orthorhombic AlFe2Hf [Immm] was studied in PBEsol, where its average DOS within approximately ±0.4 eV of the Fermi level equals 1.018 states/eV per atom, its spin polarization ratio near the Fermi energy equals -48.19 %, its G_VRH equals 103.0 GPa, its Young's modulus (Voigt–Reuss–Hill average) equals 261.1 GPa, its max. atomic spin moment ms equals 0.513 μ_B and its ν (Hill average) equals 0.268.
Within HSE06, a neutral yttrium-site vacancy (VY) (4-fold site) in tetragonal Ga2InY5 [I4/mcm] (supercell size: 32 atoms) is found to have an average DOS within approximately ±0.4 eV of the Fermi level of 0.563 states/eV per atom.
Within rMS-RPBEl, rhombohedral Pt6ScMg8 [R-3] is found to have an average DOS within approximately ±0.4 eV of the Fermi level of 0.383 states/eV per atom.
tetragonal In2AgAu9 [P4/mmm] was studied in WC, where its average DOS within approximately ±0.4 eV of the Fermi level equals 0.312 states/eV per atom.
A cadmium-for-zinc substitution (CdZn) (next to 2 Au, 6 Mg and 2 Zn) in monoclinic Zn4Au2Mg3 [C2/m] (1 out of 16) was studied in PBEsol, where its average DOS within approximately ±0.4 eV of the Fermi level equals 0.260 states/eV per atom.
Within HSE06, a neutral Pd-on-Zn antisite in BaPdZnAl [R3m] (32-atom cell) is found to have an average DOS within approximately ±0.4 eV of the Fermi level of 0.531 states/eV per atom.
Within BLYP, a neutral rhodium-site vacancy (VRh) (next to 10 Rh and 2 Ru) in cubic Rh7Ru [Fm-3m] (supercell size: 32 atoms) is found to have an average DOS within approximately ±0.4 eV of the Fermi level of 1.376 states/eV per atom.
A neutral Ir-on-Mg antisite in MgYIr4 [F-43m] (24-atom cell) was studied in r2SCAN+SOC, where its average DOS within approximately ±0.4 eV of the Fermi level equals 0.879 states/eV per atom.
An yttrium-for-thorium substitution (YTh) in cubic Os2Th [Fd-3m] (dopant: Y, 12.5%) was studied in HSE06, where its average DOS within approximately ±0.4 eV of the Fermi level equals 0.641 states/eV per atom.
Within r²SCAN, tetragonal PdPtCo2Si2 [P4mm] is found to have an average DOS within approximately ±0.4 eV of the Fermi level of 0.806 states/eV per atom.
Within r²SCAN, VRh3Ga2 [P4/mmm] is found to have an average DOS within approximately ±0.4 eV of the Fermi level of 0.539 states/eV per atom.
A neutral titanium-on-tantalum antisite defect (TiTa) in tetragonal TaTi5Sb2 [P-4m2] (supercell size: 32 atoms) was studied in AM05, where its average DOS within approximately ±0.4 eV of the Fermi level equals 1.422 states/eV per atom.
Within GAM, a neutral platinum-site vacancy (VPt) (12-fold site) in monoclinic Pt3YP [Pm] (supercell size: 30 atoms) is found to have an average DOS within approximately ±0.4 eV of the Fermi level of 0.534 states/eV per atom.
A platinum-for-nickel substitution (PtNi) (site 2 of 3) in orthorhombic AlNi5 [Cmmm] (1 out of 30) was studied in HSE06 (remark: doubtful: the cells may be in different spin or electronic states, so their differences needn't come from the stated change), where its average DOS within approximately ±0.4 eV of the Fermi level equals 0.250 states/eV per atom, its spin polarization ratio near the Fermi energy equals -8.93 %, its total magnetization of the cell equals 18.32 μ_B and its max. atomic spin moment ms equals 0.881 μ_B.
Within LDA, tetragonal Ni4Nb2TaHfSi8 [I4mm] is found to have an average DOS within approximately ±0.4 eV of the Fermi level of 0.581 states/eV per atom and a max. atomic spin moment ms of 0.000 μ_B.
Within vdW-DF3-opt2, a magnesium-for-indium substitution (MgIn) (site 4 of 4) in trigonal Ga2In4N3As3 [P3m1] (1 out of 16) is found to have an average DOS within approximately ±0.4 eV of the Fermi level of 0.148 states/eV per atom.